{"compound": "pyrochlore lutetium titanate", "method": "r²SCAN + spin-orbit coupling", "magnitude of the valence-band spin splitting [meV]": 0.00, "linear-in-k valence-band spin-splitting parameter [eV Å]": 0.00, "SOC-induced conduction-band spin splitting [meV]": 0.00, "CB spin-splitting coefficient α [eV Å]": 0.00}
{"compound": "Hf2Na5F13", "space_group": "C2/m, monoclinic", "method": "r²SCAN + spin-orbit coupling", "magnitude of the valence-band spin splitting [meV]": 0.00, "linear-in-k valence-band spin-splitting parameter [eV Å]": 0.00, "SOC-induced conduction-band spin splitting [meV]": 0.00, "CB spin-splitting coefficient α [eV Å]": 0.00}
{"compound": "PdAg2F4", "space_group": "I4/mmm, tetragonal", "method": "r²SCAN + spin-orbit coupling", "magnitude of the valence-band spin splitting [meV]": 0.00, "linear-in-k valence-band spin-splitting parameter [eV Å]": 0.00, "SOC-induced conduction-band spin splitting [meV]": 0.00, "CB spin-splitting coefficient α [eV Å]": 0.00}
{"compound": "InCuSeS", "space_group": "I212121, orthorhombic", "method": "r²SCAN + spin-orbit coupling", "magnitude of the valence-band spin splitting [meV]": 1, "linear-in-k valence-band spin-splitting parameter [eV Å]": 0.06, "SOC-induced conduction-band spin splitting [meV]": 0.00, "CB spin-splitting coefficient α [eV Å]": 0.21}
{"compound": "Cs2CuICl6", "space_group": "I4/mmm", "method": "r²SCAN + spin-orbit coupling", "magnitude of the valence-band spin splitting [meV]": 0.00, "linear-in-k valence-band spin-splitting parameter [eV Å]": 0.00, "SOC-induced conduction-band spin splitting [meV]": 0.00, "CB spin-splitting coefficient α [eV Å]": 0.00}
{"compound": "SnMgTl2O6", "space_group": "R3, rhombohedral", "method": "r²SCAN + spin-orbit coupling", "magnitude of the valence-band spin splitting [meV]": 22, "linear-in-k valence-band spin-splitting parameter [eV Å]": 0.11, "SOC-induced conduction-band spin splitting [meV]": 0.00, "CB spin-splitting coefficient α [eV Å]": 0.05}
{"compound": "TlScTe2", "space_group": "P63/mmc", "method": "r²SCAN + spin-orbit coupling", "magnitude of the valence-band spin splitting [meV]": 0.00, "linear-in-k valence-band spin-splitting parameter [eV Å]": 0.00, "SOC-induced conduction-band spin splitting [meV]": 0.00, "CB spin-splitting coefficient α [eV Å]": 0.00}
{"compound": "La3(TeO6)(BO3)", "space_group": "P63", "method": "r²SCAN + spin-orbit coupling", "magnitude of the valence-band spin splitting [meV]": 1, "SOC-induced conduction-band spin splitting [meV]": 0.00}
{"compound": "La2H4S", "space_group": "R-3m, rhombohedral", "method": "r²SCAN + spin-orbit coupling", "magnitude of the valence-band spin splitting [meV]": 0.00, "linear-in-k valence-band spin-splitting parameter [eV Å]": 0.00, "SOC-induced conduction-band spin splitting [meV]": 0.00, "CB spin-splitting coefficient α [eV Å]": 0.00}
{"compound": "CaN2Br2", "space_group": "C2/m, monoclinic", "method": "r²SCAN + spin-orbit coupling", "magnitude of the valence-band spin splitting [meV]": 0.00, "linear-in-k valence-band spin-splitting parameter [eV Å]": 0.00, "SOC-induced conduction-band spin splitting [meV]": 0.00, "CB spin-splitting coefficient α [eV Å]": 0.00}
{"compound": "orthorhombic hydrogen chloride", "method": "r²SCAN + spin-orbit coupling", "magnitude of the valence-band spin splitting [meV]": 0.00, "SOC-induced conduction-band spin splitting [meV]": 0.00}
{"compound": "HgRb2I2F2", "space_group": "I4/mmm, tetragonal", "method": "r²SCAN + spin-orbit coupling", "magnitude of the valence-band spin splitting [meV]": 0.00, "linear-in-k valence-band spin-splitting parameter [eV Å]": 0.00, "SOC-induced conduction-band spin splitting [meV]": 0.00, "CB spin-splitting coefficient α [eV Å]": 0.00}
{"compound": "AlVO4 (aluminum orthovanadate)", "space_group": "Pnc2, orthorhombic", "method": "r²SCAN + spin-orbit coupling", "magnitude of the valence-band spin splitting [meV]": 0.00, "SOC-induced conduction-band spin splitting [meV]": 23}
{"compound": "VAg3SeS3", "space_group": "R3m, rhombohedral", "method": "r²SCAN + spin-orbit coupling", "magnitude of the valence-band spin splitting [meV]": 4, "SOC-induced conduction-band spin splitting [meV]": 0.00}
{"compound": "In2Sr3O5F2", "space_group": "I4/mmm, tetragonal", "method": "r²SCAN + spin-orbit coupling", "magnitude of the valence-band spin splitting [meV]": 0.00, "linear-in-k valence-band spin-splitting parameter [eV Å]": 0.00, "SOC-induced conduction-band spin splitting [meV]": 0.00, "CB spin-splitting coefficient α [eV Å]": 0.00}
{"compound": "Ca3MoN4", "space_group": "Pmn21", "method": "r²SCAN + spin-orbit coupling", "magnitude of the valence-band spin splitting [meV]": 4, "SOC-induced conduction-band spin splitting [meV]": 0.00}
{"compound": "Rb2Ge2Se5", "space_group": "C2/c, monoclinic", "method": "r²SCAN + spin-orbit coupling", "magnitude of the valence-band spin splitting [meV]": 0.00, "linear-in-k valence-band spin-splitting parameter [eV Å]": 0.00, "SOC-induced conduction-band spin splitting [meV]": 0.00, "CB spin-splitting coefficient α [eV Å]": 0.00}
{"compound": "SrB2Cl8", "space_group": "C2/c", "method": "r²SCAN + spin-orbit coupling", "magnitude of the valence-band spin splitting [meV]": 0.00, "linear-in-k valence-band spin-splitting parameter [eV Å]": 0.00, "SOC-induced conduction-band spin splitting [meV]": 0.00, "CB spin-splitting coefficient α [eV Å]": 0.00}
{"compound": "KSrN3H6", "space_group": "P21/c, monoclinic", "method": "r²SCAN + spin-orbit coupling", "magnitude of the valence-band spin splitting [meV]": 0.00, "linear-in-k valence-band spin-splitting parameter [eV Å]": 0.00, "SOC-induced conduction-band spin splitting [meV]": 0.00, "CB spin-splitting coefficient α [eV Å]": 0.00}
{"compound": "ScNa2Br5", "space_group": "Cmcm, orthorhombic", "method": "r²SCAN + spin-orbit coupling", "magnitude of the valence-band spin splitting [meV]": 0.00, "linear-in-k valence-band spin-splitting parameter [eV Å]": 0.00, "SOC-induced conduction-band spin splitting [meV]": 0.00, "CB spin-splitting coefficient α [eV Å]": 0.00}
{"compound": "CdCs2Te2", "space_group": "Ibam, orthorhombic", "method": "r²SCAN + spin-orbit coupling", "magnitude of the valence-band spin splitting [meV]": 0.00, "linear-in-k valence-band spin-splitting parameter [eV Å]": 0.00, "SOC-induced conduction-band spin splitting [meV]": 0.00, "CB spin-splitting coefficient α [eV Å]": 0.00}
{"compound": "MgGe2Te3", "space_group": "Immm, orthorhombic", "method": "r²SCAN + spin-orbit coupling", "magnitude of the valence-band spin splitting [meV]": 0.00, "linear-in-k valence-band spin-splitting parameter [eV Å]": 0.00, "SOC-induced conduction-band spin splitting [meV]": 0.00, "CB spin-splitting coefficient α [eV Å]": 0.00}
{"compound": "In2Li2Te3S", "space_group": "C2, monoclinic", "method": "r²SCAN + spin-orbit coupling", "magnitude of the valence-band spin splitting [meV]": 10, "linear-in-k valence-band spin-splitting parameter [eV Å]": 0.37, "SOC-induced conduction-band spin splitting [meV]": 17, "CB spin-splitting coefficient α [eV Å]": 0.43}
{"compound": "C7H5NO5", "space_group": "P-1, triclinic", "method": "r²SCAN + spin-orbit coupling", "magnitude of the valence-band spin splitting [meV]": 0.00, "linear-in-k valence-band spin-splitting parameter [eV Å]": 0.00, "SOC-induced conduction-band spin splitting [meV]": 0.00, "CB spin-splitting coefficient α [eV Å]": 0.00}
{"compound": "Th2PbRb2Te6", "space_group": "C2/m, monoclinic", "method": "r²SCAN + spin-orbit coupling", "magnitude of the valence-band spin splitting [meV]": 0.00, "linear-in-k valence-band spin-splitting parameter [eV Å]": 0.00, "SOC-induced conduction-band spin splitting [meV]": 0.00, "CB spin-splitting coefficient α [eV Å]": 0.00}
{"compound": "AgTaWO6", "space_group": "R3", "method": "r²SCAN + spin-orbit coupling", "magnitude of the valence-band spin splitting [meV]": 25, "conduction-band split-off energy [eV]": 0.48, "SOC-induced conduction-band spin splitting [meV]": 32, "CB spin-splitting coefficient α [eV Å]": 0.34}
{"compound": "RbIn2PaBr8", "space_group": "P2/m", "method": "r²SCAN + spin-orbit coupling", "magnitude of the valence-band spin splitting [meV]": 0.00, "linear-in-k valence-band spin-splitting parameter [eV Å]": 0.00, "SOC-induced conduction-band spin splitting [meV]": 0.00, "CB spin-splitting coefficient α [eV Å]": 0.00}
{"compound": "CH2ClI", "space_group": "Pna21, orthorhombic", "method": "r²SCAN + spin-orbit coupling", "magnitude of the valence-band spin splitting [meV]": 35, "linear-in-k valence-band spin-splitting parameter [eV Å]": 0.29, "SOC-induced conduction-band spin splitting [meV]": 20, "CB spin-splitting coefficient α [eV Å]": 0.29}
{"compound": "C6H8CdCl2N2", "space_group": "P21/m, monoclinic", "method": "r²SCAN + spin-orbit coupling", "magnitude of the valence-band spin splitting [meV]": 0.00, "linear-in-k valence-band spin-splitting parameter [eV Å]": 0.00, "SOC-induced conduction-band spin splitting [meV]": 0.00, "CB spin-splitting coefficient α [eV Å]": 0.00}
{"compound": "C12H9NO3S2", "space_group": "P-1, triclinic", "method": "r²SCAN + spin-orbit coupling", "magnitude of the valence-band spin splitting [meV]": 0.00, "linear-in-k valence-band spin-splitting parameter [eV Å]": 0.00, "SOC-induced conduction-band spin splitting [meV]": 0.00, "CB spin-splitting coefficient α [eV Å]": 0.00}
{"compound": "C13H13BrN2O4", "space_group": "P-1, triclinic", "method": "r²SCAN + spin-orbit coupling", "magnitude of the valence-band spin splitting [meV]": 0.00, "linear-in-k valence-band spin-splitting parameter [eV Å]": 0.00, "SOC-induced conduction-band spin splitting [meV]": 0.00, "CB spin-splitting coefficient α [eV Å]": 0.00}
{"compound": "SrB2S4", "space_group": "Cccm, orthorhombic", "method": "r²SCAN + spin-orbit coupling", "magnitude of the valence-band spin splitting [meV]": 0.00, "linear-in-k valence-band spin-splitting parameter [eV Å]": 0.00, "SOC-induced conduction-band spin splitting [meV]": 0.00, "CB spin-splitting coefficient α [eV Å]": 0.00}